Computed values

Within r²SCAN+rVV10, ordered Cs₀.₅Li₀.₅Te (I4̄2d, no. 122) is found to have an average Cs Bader charge of 0.78 e, an average Li Bader charge of 0.87 e and an average Te Bader charge of -0.83 e.
Within r²SCAN+U, Ca2Co2O5 (P2/c) is found to have an average Ca Bader charge of 1.60 e, an average Co Bader charge of 1.64 e and an average O Bader charge of -1.29 e.
Within r²SCAN+U, InPuSnCl₆ (P4₂nm, no. 102) is found to have an average In Bader charge of 0.83 e, an average Pu Bader charge of 2.07 e, an average Sn Bader charge of 1.39 e and an average Cl Bader charge of -0.72 e.
Within r2SCAN, Li₅US₅ (C2/m, no. 12) is found to have an average Li Bader charge of 0.90 e, an average U Bader charge of 2.18 e and an average S Bader charge of -1.34 e.
Within r2SCAN, ordered Ga₀.₇Al₀.₃ (C2/m, no. 12) is found to have an average Ga Bader charge of -0.28 e and an average Al Bader charge of 0.65 e.
Sc2TeS (P63/mmc) was studied in r2SCAN, where its average Sc Bader charge equals 1.55 e, its average Te Bader charge equals -1.34 e and its average S Bader charge equals -1.77 e.
Sc₆PdAs₂Se₃ (C2/m, no. 12) was studied in r2SCAN, where its average Sc Bader charge equals 1.63 e, its average Pd Bader charge equals -1.81 e, its average As Bader charge equals -1.81 e and its average Se Bader charge equals -1.46 e.
Within r2SCAN, Rh4Pb5 (Fmmm) is found to have an average Rh Bader charge of -0.44 e and an average Pb Bader charge of 0.35 e.